{"formula": "RhHf₂", "sg": "#227", "xc": "WC", "density of states within about 0.4 eV of the Fermi energy [states/eV per atom]": 0.910}